crystal; system; method; remark; result
amorphous InGaZnO4 of low density (4.75 g/cm³); "In atom (bonded to 6 O; 2.71 Å from the defect) at an O vacancy holding two H (charge +2; as one H on metal and a hydroxyl; the missing O was bonded to 1 In, 1 Ga and 1 Zn; nearest metals Ga at 1.8 Å, In at 2.1 Å, Zn at 2.6 Å, Ga at 3.1 Å and Zn at 3.8 Å)"; LAK on r2SCAN geometries; "such values missed their lab check, which had only other elements; a learned potential made the glass"; C_Q(¹¹⁵In) -229 MHz
amorphous In-Ga-Zn oxide (In:Ga:Zn = 3:1:2); "In atom (with a share of the trapped electrons; neighbours O at 2.15, 2.27, 2.36 and 2.39 Å; nearest metal Zn at 2.91 Å; 2.65 Å from the defect) at interstitial H (charge -1; as a hydroxyl; nearest metals Zn at 2.3 Å, Zn at 2.5 Å, In at 2.6 Å, In at 2.6 Å and In at 2.9 Å)"; HSE06 on r2SCAN geometries; "such values missed their lab check, which had only other elements; a learned potential made the glass; it may ionize in a larger cell; metals trap two of the electrons, and in HSE06 such forms are almost never as stable as charge +1"; "C_Q(¹¹⁵In) -223 MHz; EFG asymmetry parameter η 0.41"
amorphous In2O3; In atom (bonded to 5 O at 2.06 to 2.23 Å), defect-free, quenched sample 1; LAK on r2SCAN geometries; "such values missed their lab check, which had only other elements; a learned potential made the glass"; C_Q(¹¹⁵In) 196 MHz
non-crystalline In–Ga–Zn oxide with [In]:[Ga]:[Zn] = 2:2:1; "In atom (neighbours O at 2.15, 2.18, 2.18, 2.18 and 2.31 Å; H at 1.89 Å; nearest metal Ga at 3.02 Å; 1.89 Å from the defect) at interstitial H (charge -1; as H on metal; nearest metals In at 1.9 Å, In at 1.9 Å, Zn at 3.0 Å, Ga at 3.3 Å and In at 3.4 Å)"; r2SCAN meta-GGA; "such values missed their lab check, which had only other elements; a learned potential made the glass; usually not the lowest form at this charge"; "C_Q(¹¹⁵In) 101 MHz; EFG asymmetry parameter η 0.29"
amorphous In-Ga-Zn oxide (In:Ga:Zn = 3:1:1); In atom (bonded to 6 O at 2.13 to 2.61 Å), defect-free, quenched sample 4; r2SCAN with semicore states; "such values missed their lab check, which had only other elements; a learned potential made the glass"; C_Q(¹¹⁵In) 249 MHz
amorphous In-Ga-Zn oxide (In:Ga:Zn = 10:1:1); "In atom (with a share of the trapped electrons; neighbours O at 2.09, 2.15, 2.34 and 2.37 Å; nearest metal Zn at 3.14 Å; 1.75 Å from the defect) at an O vacancy (charge 0; the missing O was bonded to 2 In and 1 Zn; nearest metals In at 1.7 Å, In at 1.9 Å, Zn at 2.1 Å, In at 3.4 Å and In at 3.5 Å)"; r2SCAN meta-GGA; "such values missed their lab check, which had only other elements; a learned potential made the glass; it may ionize in a larger cell"; "C_Q(¹¹⁵In) 209 MHz; EFG asymmetry parameter η 0.52"
non-crystalline In–Ga–Zn oxide with [In]:[Ga]:[Zn] = 2:1:1; In atom (bonded to 5 O at 2.06 to 2.19 Å), undefected host, quenched structure no. 5; r2SCAN with semicore states; "such values missed their lab check, which had only other elements; a learned potential made the glass"; C_Q(¹¹⁵In) 315 MHz
non-crystalline In–Ga–Zn oxide with [In]:[Ga]:[Zn] = 2:1:3; "In atom (bonded to 5 O and 1 H; to 6 O without the defect; 2.26 Å from the defect) at an O vacancy holding one H (charge +1; as H on metal; the missing O was bonded to 2 In and 1 Zn; nearest metals Zn at 1.8 Å, In at 2.0 Å, In at 2.3 Å, In at 3.3 Å and Zn at 3.5 Å)"; HSE06 on r2SCAN geometries; "such values missed their lab check, which had only other elements; a learned potential made the glass"; C_Q(¹¹⁵In) 327 MHz
non-crystalline In–Ga–Zn oxide with [In]:[Ga]:[Zn] = 5:1:6; "In atom (bonded to 5 O; 3.79 Å from the defect) at an O vacancy (charge 0; the missing O was bonded to 2 In and 2 Zn; nearest metals In at 1.4 Å, Zn at 2.2 Å, Zn at 2.6 Å, Zn at 2.6 Å and In at 2.7 Å)"; LAK on r2SCAN geometries; "such values missed their lab check, which had only other elements; a learned potential made the glass"; C_Q(¹¹⁵In) 196 MHz
amorphous In-Ga mixed oxide with a molar In-to-Ga ratio of 3:1; "In atom (bonded to 6 O; 3.50 Å from the defect) at an O vacancy (charge +2; the missing O was bonded to 4 In; nearest metals In at 2.4 Å, In at 2.5 Å, In at 2.6 Å, In at 3.1 Å and In at 3.2 Å)"; r2SCAN meta-GGA; "such values missed their lab check, which had only other elements; a learned potential made the glass; includes a lasting rearrangement of the glass"; "C_Q(¹¹⁵In) 215 MHz; EFG asymmetry parameter η 0.41"
amorphous In-Ga-Zn oxide (In:Ga:Zn = 4:2:3); "In atom (with a share of the trapped electrons; neighbours O at 2.07, 2.21, 2.31 and 2.37 Å; nearest metal In at 2.75 Å; 5.71 Å from the defect) at interstitial H (charge -1; as a hydroxyl; nearest metals In at 2.6 Å, In at 2.7 Å, In at 3.0 Å, Zn at 3.0 Å and In at 3.2 Å)"; HSE06 on r2SCAN geometries; "such values missed their lab check, which had only other elements; a learned potential made the glass; metals trap two of the electrons, and in HSE06 such forms are almost never as stable as charge +1"; "C_Q(¹¹⁵In) -346 MHz; EFG asymmetry parameter η 0.28"
non-crystalline In–Ga–Zn oxide with [In]:[Ga]:[Zn] = 5:1:3; In atom (bonded to 5 O at 2.08 to 2.23 Å), undefected host, quenched structure no. 1; r2SCAN meta-GGA; "such values missed their lab check, which had only other elements; a learned potential made the glass"; "C_Q(¹¹⁵In) -157 MHz; EFG asymmetry parameter η 0.52"
amorphous In-Ga-Zn oxide (In:Ga:Zn = 1:1:2); "In atom (bonded to 4 O; to 5 O without the defect; 2.88 Å from the defect) at an O vacancy holding two H (charge +2; as one H on metal and a hydroxyl; the missing O was bonded to 3 In and 1 Zn; nearest metals Zn at 1.9 Å, In at 2.0 Å, In at 2.3 Å, In at 2.9 Å and Zn at 3.7 Å)"; r2SCAN meta-GGA; "such values missed their lab check, which had only other elements; a learned potential made the glass"; "C_Q(¹¹⁵In) -382 MHz; EFG asymmetry parameter η 0.53"
non-crystalline In–Ga–Zn oxide with [In]:[Ga]:[Zn] = 2:3:1; "In atom (bonded to 5 O; to 6 O without the defect; 2.18 Å from the defect) at an O vacancy (charge +2; the missing O was bonded to 1 In and 2 Ga; nearest metals In at 2.2 Å, Ga at 2.2 Å, Ga at 2.3 Å, In at 3.4 Å and Zn at 3.4 Å)"; LAK on r2SCAN geometries; "such values missed their lab check, which had only other elements; a learned potential made the glass"; C_Q(¹¹⁵In) -187 MHz
amorphous In-Zn oxide (In:Zn = 2:1); "In atom (bonded to 4 O and 1 H; to 5 O without the defect; 1.87 Å from the defect) at an O vacancy holding two H (charge 0; as two H on metals; the missing O was bonded to 2 In and 2 Zn; nearest metals In at 2.1 Å, Zn at 2.2 Å, Zn at 2.3 Å, In at 2.3 Å and Zn at 3.3 Å)"; HSE06 on r2SCAN geometries; "such values missed their lab check, which had only other elements; a learned potential made the glass"; C_Q(¹¹⁵In) 312 MHz
non-crystalline In–Ga–Zn oxide with [In]:[Ga]:[Zn] = 2:1:2; "In atom (bonded to 6 O; to 5 O without the defect; 2.81 Å from the defect) at interstitial H (charge -1; as a hydroxyl; nearest metals Zn at 2.5 Å, In at 2.6 Å, Ga at 2.6 Å, Zn at 2.6 Å and Zn at 2.7 Å)"; HSE06 on r2SCAN geometries; "such values missed their lab check, which had only other elements; a learned potential made the glass; it may ionize in a larger cell; metals trap two of the electrons, and in HSE06 such forms are almost never as stable as charge +1"; C_Q(¹¹⁵In) 195 MHz
amorphous In-Ga mixed oxide with a molar In-to-Ga ratio of 1:1; In atom (bonded to 6 O at 2.09 to 2.28 Å), undefected host, quenched structure no. 4; LAK on r2SCAN geometries; "such values missed their lab check, which had only other elements; a learned potential made the glass"; C_Q(¹¹⁵In) 223 MHz
amorphous In-Ga-Zn oxide (In:Ga:Zn = 4:1:1); In atom (bonded to 6 O at 2.12 to 2.25 Å), defect-free, quenched sample 4; LAK on r2SCAN geometries; "such values missed their lab check, which had only other elements; a learned potential made the glass"; C_Q(¹¹⁵In) 106 MHz